Computed values

Formula, Symmetry, System, Theory, Formation energy [eV]
Ga2HgO4, Fd-3m, "neutral O monovacancy, O-rich regime", r2SCAN meta-GGA, 2.46
YFeGa, Imma, "neutral Y vacancy, Y-rich", r2SCAN meta-GGA, 2.03
Ni2MgO3, Immm, "neutral Ni monovacancy, Ni-rich regime", r²SCAN+U, 3.89
PdSbTe, P213, "neutral Sb vacancy, Sb-rich", r2SCAN meta-GGA, 1.31